Computed values

When tetragonal BiOBr (P4/nmm) is calculated with rev-vdW-DF2, the directional harmonic mean hole mass ⟨1/m_h*⟩⁻¹ is 1.065 mₑ.
We ran r2SCAN on Mg2Zn3Te5 (R3m) (remark: doubtful: it includes the strain energy of another functional's geometry) and found that its formation energy per atom is -0.74 eV atom⁻¹.
We ran r2SCAN on Ge3SiO8 (Cmmm) (+1.5% biaxial strain in the (001) plane) and found that its lattice parameter along the a axis is 6.242 angstrom, its lattice parameter b is 6.262 angstrom, its unit-cell edge length c is 5.610 angstrom, its theoretical density is 5.664 g/cm³, its avg. NN distance r_NN is 1.832 angstrom and its minimum first-shell distance around Ge is 1.866 angstrom.
When Al1 Co1 Ir1 Ti1 (P4mm) is calculated with PBE, the density of electronic states g(E) within roughly 0.2 eV on either side of the Fermi level is 0.595 states/eV per atom, the mean carrier speed at the Fermi energy is 2.611 10⁵ m/s, the DOS spin polarization near E_F is 40.72 %, the maximum local spin moment is 0.912 μ_B, the directionally averaged bare plasma frequency is 3.128 eV and the basal-plane Drude plasma energy ħω_p is 2.952 eV.
When Ge1 Si2 (Cm) (uniaxial strain ε = +1% along [100]) is calculated with GLLB-SC, the calculated E_g (direct) is 0.801 eV.
We ran MACE-MPA-0 (machine-learned potential) on zircon-type LuPO4 (I41/amd) and found that its energy difference ΔE with respect to the P6222 phase is -63.28 meV/atom.
We ran r2SCAN on Ga2 N3 Sc1 (Cm) and found that its directional harmonic mean hole mass ⟨1/m_h*⟩⁻¹ is 0.876 mₑ.
We ran PBE on B6 Ba1 (Pm-3m) and found that its formation energy per atom is -0.42 eV atom⁻¹. In the lab, it shows a formation enthalpy of -79.6 kcal/mol (298 K).